First-principles data

Q: What does r²SCAN+rVV10 give for the reaction HfCp(NMe2)3 → C11H22HfN3* + H* (by C-H scission; HfCp(NMe2)3 = (cyclopentadienyl)tris(dimethylamido)hafnium) at a full inhibitor layer of methanethiol (bound by MeSH → CH3S* + ½ H2; 6.1 per nm²) on clean Cu(111) (1.48 nm² cell) (remark: the inhibitors move aside, over an unknown barrier)?
A: The Bader charge of the reacting Cu atom at the transition state is 0.14 e, the Bader charge of the reacting C atom at the transition state is 0.55 e and the Bader charge of the reacting H atom at the transition state is -0.20 e.